DFT results

Pd₂TaAl (P4/mmm) / r2SCAN meta-GGA / formation energy per atom: -0.59 eV per atom
Ag₃CoCl₂F₆ (P1̄) / r²SCAN+U / formation energy per atom: -1.36 eV per atom
Ag₂UO₂(PO₄)₂ (C2/m) / r2SCAN meta-GGA / formation energy per atom: -2.05 eV per atom
Ca₃Zn₂Sb₄ (C2/m) / r²SCAN+rVV10 / formation energy per atom: -0.70 eV per atom
MgNiRh₄Al₂ (P4/mmm) / r2SCAN meta-GGA / formation energy per atom: -0.74 eV per atom
CsRuHBr₆ (P1̄) / r²SCAN+rVV10 / formation energy per atom: -0.71 eV per atom
Zr₄Ti₂C₃S₃ (C2/c) / r2SCAN meta-GGA / formation energy per atom: -1.48 eV per atom
Pd₂TeSe₂ (P2₁/m) / r2SCAN meta-GGA / formation energy per atom: -0.23 eV per atom
CuHgSBr (Pmma) / r²SCAN+rVV10 / formation energy per atom: -0.36 eV per atom
Ta₄W₂Ga₃C₃ (C2/c) / r2SCAN meta-GGA / formation energy per atom: -0.37 eV per atom
Na2ZrSeS2 (C2/m) / r2SCAN meta-GGA / formation energy per atom: -1.66 eV per atom
Li₂ClF (P4/nmm) / r2SCAN meta-GGA / formation energy per atom: -2.59 eV per atom
NaRhSeS (R3m) / r2SCAN meta-GGA / formation energy per atom: -0.86 eV per atom
CsPb₂CrBr₈ (P1̄) / r²SCAN+U+rVV10 / formation energy per atom: -1.21 eV per atom
NaScBr3 (P-1) / r²SCAN+rVV10 / formation energy per atom: -1.74 eV per atom
Sc₃S₄ (Cmmm) / r2SCAN meta-GGA / formation energy per atom: -2.21 eV per atom
HfTa₂Sb (Cmcm) / r2SCAN meta-GGA / formation energy per atom: -0.32 eV per atom
NaLiFeCl₄ (Imma) / r²SCAN+U / formation energy per atom: -1.66 eV per atom
Fe4Ni3 (P-1) / r2SCAN meta-GGA / formation energy per atom: -0.06 eV per atom
CsLiUTe3 (Cmcm) / r²SCAN+rVV10 / formation energy per atom: -1.21 eV per atom
Hf₅Zn (P4/mmm) / r2SCAN meta-GGA / formation energy per atom: -0.05 eV per atom
Bi₂MnIrO₈ (Cmmm) / r²SCAN+U / formation energy per atom: -1.22 eV per atom
La₃BiCu₂O₈ (P4mm) / r2SCAN meta-GGA / formation energy per atom: -2.42 eV per atom
V6MoGe2 (C2/m) / r2SCAN meta-GGA / formation energy per atom: -0.26 eV per atom